Calculated properties

Task: estimate the DFT-PBEsol result for a sheet of ZnGa2Se4.
Answer: ionization potential 4.8 eV